At the ωB97X-D3(BJ) level, the product complex of the gas-phase reaction Si(CH3)3(NHSi(CH3)3) + SiF(OH)(OSiH3)2 → Si(CH3)3(OSiF(OSiH3)2) + Si(CH3)3(NH2) (singlet; second reactant: a molecular model of a silanol beside a fluoride; surface modeled: silica) shows a Si-N distance (bond that the reaction breaks) of 4.17 Å, a Si-N Mayer bond order (bond that the reaction breaks) of 0.00, a H-O distance (bond that the reaction breaks) of 2.16 Å, a H-O Mayer bond order (bond that the reaction breaks) of 0.03, a Si-O distance (bond that the reaction forms) of 1.67 Å and a Si-O Mayer bond order (bond that the reaction forms) of 0.98. According to LDA, a bilayer of H-MoSTe (Te-Mo-S from the bottom) on WSe2 midway between AbA BaB and AbA CbC stacking (sites lettered from the bottom, anions in capitals, strained to a common lattice) (remark: not checked against measurements) has an energy relative to AbA BaB stacking of 41.82 meV per unit cell, an interlayer spacing between the facing atomic planes of 3.463 Å and an electrostatic potential step (vacuum above minus below) of -1319.7 mV.